| formula | system | method | remark | result |
|---|---|---|---|---|
| H2 adsorbed on amorphous Al2O3 with 7.2 OH per nm² | coverage 0.90 per nm², intact | r2SCAN+rVV10 | one small patch, and a learned potential made the glass; the surface is metastable, as it has a lower form | Q_Bader(adsorbate), net -0.01 e; adsorption-induced vacuum level shift -0.03 eV |
| O interstitial in 1:1:2 (In:Ga:Zn) amorphous In-Ga-Zn oxide | site hosting a peroxide anion at net defect charge 0, cation–O distances 1.93 Å (Ga) and 2.19 Å (In) for one atom, 2.07 Å (In) and 2.20 Å (Zn) for the other | DD-PBE0 | a learned potential made the glass; not checked against measurements, and a related check on crystals missed; a single hole may be bound too weakly; one site in one model | Ec − ε(0/−) 1.12 eV; Ec − ε(−/2−) 1.60 eV; ε(0/−) − Ev 2.38 eV; ε(−/2−) − Ev 1.90 eV |